Calculated properties

amorphous InGaZnO4, 13 O atoms (those within 4 Å of the defect) at an O vacancy holding one H (charge -1; as H on metal; the missing O was bonded to 3 In and 1 Ga; nearest metals In at 2.1 Å, In at 2.3 Å, Ga at 2.4 Å, In at 2.6 Å and Ga at 3.7 Å) by r2SCAN meta-GGA (remark: not checked against measurements; a learned potential made the glass; metals trap two of the electrons, and in HSE06 such forms are almost never as stable as charge +1; without the cell's charged background, about 0.2 eV higher per unit of positive charge) → initial-state ⟨EB(defect) − EB(no defect)⟩ for the O 1s level of the same atoms -0.13 eV
reaction Ti(N(CH3)2)4* → Ti(N(CH3)2)3* + N(CH3)2* on Si-terminated C54-TiSi2(111) precovered with 17.6 Ti per nm², surface cell area 1.82 nm² by RPBE//rev-vdW-DF2 (remark: the barrier may be too high, as the path starts above the reactants' lowest state; the program warned about an electronic state) → transition-state level on the energy profile, with the gas-phase reactant as zero 0.03 eV
the reaction NH2* → NH* + H* on Ni/Si-terminated NiSi(111) by rev-vdW-DF2 → TS N···H distance (bond cleavage) 1.45 Å, modulus of the imaginary harmonic frequency of the transition structure on a rigid slab 1445 1/cm, q_ads(TS), net Bader charge -1.27 e, E_ZPE(TS) − E_ZPE(IS) -0.13 eV
amorphous Si3N4 surface with 4.3 NH2 nm⁻² and 4.3 NH nm⁻², reaction [C5H7O2]* + Hf(MeCp)2Me2 → Me* + [C5H7O2]Hf(MeCp)2Me (Hf(MeCp)2Me2 = dimethylbis(methylcyclopentadienyl)hafnium) at a full inhibitor layer of acetylacetone (enol) (bound by Hacac + NH2* → C5H7O2* + NH3; 3.4 per nm²), less one molecule per cell,, 1.16 nm² supercell by r2SCAN+rVV10 (remark: not checked against measurements; from a constrained structure, not a true saddle; its edge-sharing tetrahedra may be unusually reactive; one patch of a glass that a learned potential made; the slab has a lower form) → TS energy relative to separated reactants 3.25 eV, surface reaction barrier starting from the adsorbed state 4.15 eV
reconstruction of the fluorinated rutile TiO2 (110) facet with terminally bound and bridging F atoms, after HF adsorption (5.2 molecules nm⁻²), reaction HF(g) → HF(surface, split or whole), 1.15 nm² surface cell by HSE06//r2SCAN+rVV10 (remark: not checked against measurements; a rebuilt layer, which a real surface needn't reach; sensitive to the slab's thickness) → average reaction energy from zero to this coverage -0.86 eV, mean energy of reaction for raising the coverage from 3.5 per nm² to this value -1.06 eV
CH3C(C)CH3* dissociation to CH3C(C)CH2* + H* at the (111) surface of nickel by harmonic transition-state theory on RPBE//rev-vdW-DF2 → lg(k_fwd/s⁻¹) at 200 °C 2.8, lg(k_fwd/s⁻¹) at 300 °C 4.5, lg(k_fwd/s⁻¹) at 400 °C 5.7, log₁₀(k_−1/s⁻¹), reverse step, per site with θ = 1 for each reacting adsorbate, T = 300 °C 8.0
amorphous SiO2 surface bearing 4.1 OH groups per nm², isopropoxodimethylaluminium adsorbed on a full inhibitor layer of acetic acid (bound by AcOH + OH* → C2H3O2* + H2O; 3.4 per nm²), 1.45 nm² supercell by transition-state theory on optB88-vdW//r2SCAN+rVV10 (remark: not checked against measurements; one patch of a glass that a learned potential made; the slab has a lower form; with estimated vibrations) → activation energy for molecular desorption from the Arrhenius equation at 250 °C 1.45 eV, 150 °C rate constant for desorption as the intact molecule, as log10(k/s⁻¹) 3.3, 250 °C rate constant for desorption as the intact molecule, as log10(k/s⁻¹) 6.6, 350 °C rate constant for desorption as the intact molecule, as log10(k/s⁻¹) 8.9
gaseous HNO3, name: nitric acid by binary-encounter-Bethe (BEB) theory on Hartree-Fock orbitals with an ωB97M-V threshold (remark: not checked against measurements) → total ionisation cross section σ_ion for 200 eV electrons 4.87 Å², total ionisation cross section σ_ion for 500 eV electrons 3.16 Å², total ionisation cross section σ_ion for 1000 eV electrons 1.99 Å²
Si(100)-(2×1), with one OH and one H on each dimer, and every OH on the same side of the row, etch step (*Si)2(*SiH)Si(OH) + HF(g) + H2O(g) → (*Si)2SiF(OH) + *SiH2 + H2O(g) (HF breaking the Si-Si dimer bond, with H2O as the proton's relay), 1.18 nm² cell by r2SCAN+rVV10 → length of the newly formed Si-F bond in the product 1.61 Å, length of the newly formed Si-H bond in the product 1.48 Å
Ga-Zn-O in the amorphous phase (Ga:Zn at. ratio 1:2), O atom (bonded to 1 Ga and 2 Zn at 1.81 to 1.95 Å) (the lower in coupling of 2 such), sample 1, generated by quenching, no defect introduced by r2SCAN with semicore states (remark: such values missed their lab check; a learned potential made the glass; the sign means little, as η is near 1) → nuclear quadrupole coupling constant C_Q of ¹⁷O 4.08 MHz
initially bare surface of amorphous HfO2 with sulfur replacing 7.5 oxygen atoms per square nanometer, reaction O(surface) + H2S(g) → S(surface) + H2O(g), 1.20 nm² surface cell by RPBE//r2SCAN+rVV10 (remark: not checked against measurements; a rebuilt layer, which a real surface needn't reach; one patch of a glass that a learned potential made; the slab may be too thin) → average reaction energy from zero to this coverage 0.43 eV, mean energy of reaction for raising the coverage from 5.0 per nm² to this value 0.84 eV
CH3OH* dissociation into CH3* and OH* on Mo(111) by harmonic transition-state theory on r2SCAN+rVV10//rev-vdW-DF2 (remark: the same calculation in rev-vdW-DF2 missed its lab check on barriers) → lg(k_fwd/s⁻¹) at 200 °C 2.7, lg(k_fwd/s⁻¹) at 300 °C 4.4, lg(k_fwd/s⁻¹) at 400 °C 5.5, log₁₀(k_−1/s⁻¹), reverse step, per site with θ = 1 for each reacting adsorbate, T = 300 °C -11.4, log10 of the reactive sticking coefficient at 300 °C -2.9
the reaction CH3C(CH2)CH2* → CH3C(CH)CH2* + H* on Al/Sc-terminated Al3Sc(111) by rev-vdW-DF2 (remark: this method missed its lab check) → energy barrier for the surface reaction from the adsorbed initial state 0.88 eV
Sn + Cs system (two neutral atoms in free space), lowest-energy state found, zero impact parameter, as a function of c.m. collision energy by scalar-relativistic CCSD(T) (remark: not checked against measurements) → distance of closest approach at 1000 eV 0.746 Å, distance of closest approach at 3000 eV 0.535 Å
thermal ALD of Ru on Ru(0001) from Ru(C6H6)(chd), then HCOOH, doses: 10 Pa for 2 s then 100 Pa for 10 s, with 5 s purges, chd: 1,3-cyclohexadiene by a mean-field microkinetic model on r2SCAN+rVV10//rev-vdW-DF2 (worse than guessing on published processes) (remark: this model missed its lab check; the model has no sink for the precursor's carbon, so any that stays limits growth; unlimited, CVD-like growth from an endless supply of gas, with solid C favoured) → net Ru gain per ALD cycle at a substrate temperature of 100 °C 26 atoms/nm²
Cr-doped m-ZrO2 (P21/c), 12.5 cat% Cr, with 3.12% compensating O vacancies, relaxed lattice parameters and positions (zero stress), one Zr28Cr4O62 SQS, no configurational averaging by r2SCAN+rVV10 → mean static relative permittivity at constant strain 18.9, lowest principal low-frequency permittivity at constant strain, electronic plus ionic 16.0, intermediate principal static dielectric constant at constant strain 19.6, ε_max^S (static, largest principal value) 21.1
shorted capacitor of monoclinic (P21/c) ZrO2 (001) between Si-ended CoSi2(001) electrodes, 8 cation planes thick, clamped to the polar phase's lattice, twofold axis a along the polar phase's long axis, fluorite-type CoSi2 strained to fit the film, abrupt single-domain model, at the wider of its two interfaces by r2SCAN+rVV10 (remark: not checked against measurements; the film reconstructed here) → distance along the interface normal from the film's last cations to the 1st electrode layer 2.62 Å, buckling of the first electrode layer 0.13 Å, area-normalized Bader charge of the adjacent half-electrode 2.73 e/nm², mean Bader charge on the outermost oxygen atoms of the film -1.50 e, maximum protrusion of film oxygen beyond the film's outermost cations 0.99 Å
TiN(111), with a full layer of O in the places of the next N, and H on one O in three, reaction O-H* + MoO2Cl2 → O-MoO2Cl* + HCl (first ligand exchange), 0.93 nm² surface cell by r2SCAN+rVV10 (remark: the path was followed in a higher electronic state) → difference in zero-point energy between the transition state and the adsorbed state -0.09 eV, ZPE correction to the adsorption energy of the unreacted adsorbed state 0.00 eV
aqueous cleavage of the Si-O bond of Si(CH3)3-OSiH3 (a cluster model of a low-k organosilicate) by acetic acid, 3 added explicit waters, c(etchant) = 1 mol/L, along the associative path by ωB97M-V/SMD//B3LYP-D4 (remark: this method missed its lab check) → effective activation Gibbs energy at 25 °C (maximum rise above the lowest preceding minimum, reactants included) 115.3 kJ mol⁻¹, log10 of the per-bond transition state theory rate in s⁻¹ at 25 °C in 1 M etchant -7.4, base-10 logarithm of the second-order rate constant per bond in L/(mol·s) from the Eyring equation at 25 °C and infinite dilution -7.4
O-vacancy center near the dielectric/semiconductor interface of HfO2/SiO2/s-Si0.75Ge0.25(001) (strained to Si), 1.2 Å into the amorphous SiO2 from interface 1, the upper (001) face of Si0.75Ge0.25 against SiO2, total charge +1, reaction: among the atoms of Si-H-Si, a step that breaks Si-H and forms O-H by r2SCAN meta-GGA (remark: one path at one site in one model; a more direct path may be much lower; the products have a lower arrangement; only H's modes are counted; not checked against measurements) → change in forward barrier height due to zero-point energy, for hydrogen -0.097 eV, ZPE correction to the forward barrier (D) -0.069 eV, ΔZPE of the reverse barrier with hydrogen -0.174 eV, ZPVE correction to the reverse reaction barrier with D -0.123 eV, ZPE correction to the reaction energy (H) 0.078 eV, zero-point energy correction to the reaction energy, with deuterium 0.055 eV
HfZrO4 (space group P21), interstitial Ta, an ordered alloy by r2SCAN meta-GGA (remark: this charge state isn't settled) → nearest-neighbour Ta–O distance, charge state +5 1.90 Å, nearest-neighbour Ta–O distance, charge state +4 1.92 Å, nearest-neighbour Ta–O distance, charge state +1 2.09 Å
Ag (fcc) symmetric tilt GB (Σ83, plane (119), axis [1-10]) by DFT (PBEsol) (remark: not checked against measurements; a lower structure may exist; the cut leaves faces that lie above the crystal's plain ones; may depend on the cell's size) → work of separation 2.00 J m-2
hydroxyl-terminated α-Al2O3(0001) at a bridging OH coverage of 15.3 nm⁻², Al atom (in CH4Al; bonded to H and C, and to 2 O of the surface) of reacted AlMe (turned into CH4Al (with H from the slab, on O)), surface coverage 0.73 nm⁻² by r2SCAN+rVV10 (remark: other products may be lower) → bonded Al–H distance 1.63 Å, bonded Al–C distance 1.97 Å, min. Al-O bond length (to surface) 1.75 Å, longest Al–O bond length to the surface 1.90 Å, perpendicular height above the outermost heavy atom of the adsorbate-free substrate 1.4 Å
interstitial H in non-crystalline In-Zn oxide of metal ratio In:Zn = 1:3, sample #6 (153 atoms), Fermi level at the CBM, relative to ½H2 by HISS (remark: a learned potential made the glass; not checked against measurements; includes a lasting rearrangement of the glass) → defect formation energy at the lowest-energy site (q = -1, OH beside two trapped electrons) 0.74 eV